DFT results

- (101) surface of α-cristobalite SiO2 with 4.9 Q³ silanols/nm², band of the antisymmetric Hf-Cl stretch of Cl bonded to Hf (one mode per cell) at the reacting site after the step Ta-O-H* + HfCl4 → Ta-O-HfCl3* + HCl (earlier: TaCl5 binds at O-H and loses Cl as HCl, then H2O replaces the grafted group's Cl with OH, releasing HCl (four times)), 1.6 nm² cell: rev-vdW-DF2 (remark: not checked against measurements; the product may have lower forms; less sure, as it couples to atoms that were held) infrared intensity I_⊥ (per cell, field perpendicular to the surface plane) 3.5 km/mol
- otherwise Cl-covered Si(001)-2×1, band of the Se-H stretch of weakly hydrogen-bonded SeH bonded to Si (one mode per cell) at the reacting site after the step H2Se(g) → SeH* + H* (at the two atoms of one dimer (bare Si and bare Si)), 2.4 nm² cell: DFT (PBEsol) (remark: not checked against measurements; the product may have lower forms; rough, from few k-points) per-cell infrared absorption intensity summed over x and y in the surface plane 110 km/mol
- amorphous InGaZnO4 surface with 6.9 OH groups per nm², band of the C-C stretch of CH3 bonded to C (mixed with the rock of CH3 bonded to C; antisymmetric N-C stretch of CH2 bonded to C and N; the higher in wavenumber of 2 such; one mode per cell) at the reacting site before the step O-H* + O-SiH2(NEt2)* → (O)2SiH2* + HNEt2 (earlier: SiH2(NEt2)2 binds at O-H and loses NEt2 as HNEt2), 1.2 nm² cell: rev-vdW-DF2 (remark: not checked against measurements; one small patch, and a learned potential made the glass) infrared intensity I_⊥ (per cell, field perpendicular to the surface plane) 1.8 km/mol
- NH2/NH-terminated β-Si3N4(0001) (6.0 NH2 nm⁻², 6.0 NH nm⁻²), band of the antisymmetric Si-N stretch of N bonded to Hf and two Si (one mode per cell) at the reacting site after the step N-H* + HfCl4 → N-HfCl3* + HCl, 1.5 nm² cell: DFT (PBEsol) (remark: not checked against measurements; the product may have lower forms; rough, from few k-points) per-cell infrared absorption intensity summed over x and y in the surface plane 710 km/mol
- Ge(100)-p(2×2) (clean, buckled dimers), band of the Ge-Cl stretch of Cl bonded to Ge (2 modes per cell) at the reacting site after the step MoO2Cl* → MoO2* + Cl* (earlier: MoO2Cl2 dissociates at its bond to Cl), 1.3 nm² cell: DFT (PBEsol) (remark: not checked against measurements; the product may have lower forms) infrared intensity I_⊥ (per cell, field perpendicular to the surface plane) 22 km/mol
- Mo(110), with half a layer of O in threefold hollows (2×1), band of the up-and-down vibration of H bonded to three Mo (mixed with the in-plane vibration of H bonded to three Mo; one mode per cell) at the reacting site after the step H2O → OH* + H* (H2O dissociates at a bond to H), 1.1 nm² cell: rev-vdW-DF2 (remark: not checked against measurements; the product may have lower forms) infrared intensity I_⊥ (per cell, field perpendicular to the surface plane) 1.5 km/mol
- (2×2)-O/Ir(111), 0.25 ML in fcc hollow sites, band of the bend of CH bonded to two C, Ir and Pt (mixed with the C-C stretch of CH bonded to two C and Pt; C-C stretch of CH2 bonded to C and Ir; the highest in wavenumber of 4 such; one mode per cell) at the reacting site after the step Pt(MeCp)Me3 → C9H15Pt* + H* (Pt(MeCp)Me3 dissociates at a C-H bond of the ring's methyl), 1.0 nm² cell: rev-vdW-DF2 (remark: not checked against measurements; the product may have lower forms) infrared intensity I_⊥ (per cell, field perpendicular to the surface plane) 1.6 km/mol